First-principles data

compound & case & functional & maximum restoring force on the N atom [eV/Å] & outward normal displacement of N at peak force [Å] & outgoing angle θ$_{out}$ measured from the normal as the N gets clear of the surface [deg] & lateral kinetic energy of the N atom as it clears the surface [eV] & E$_k$(slab) when the N gets clear of the surface [eV] & largest displacement of any substrate atom when the nitrogen atom breaks free of the surface [Å] \\
\hline
bare β-Mo2N(001) & recoil ejection of N from the surface, kick along the outward normal to the N atom, which has 5 N-Mo bonds to the surface and is outermost, 1.44 nm² cell at 0 K, one trajectory after a recoil of 8.748 eV & r²SCAN molecular dynamics & 4.99 & 1.42 & 0 & 0.00 & 0.21 & 0.16 \\
clean Cu(111) + 6.1 N/nm² & recoil ejection of N from the surface, kick along the outward normal to the N atom, which has 4 N-Cu bonds to the surface and lies 0.16 Å below the highest atom, 0.66 nm² cell at 0 K, one trajectory after a recoil of 6.124 eV & r²SCAN molecular dynamics & 3.98 & 0.89 & 28 & 0.08 & 0.27 & 0.49 \\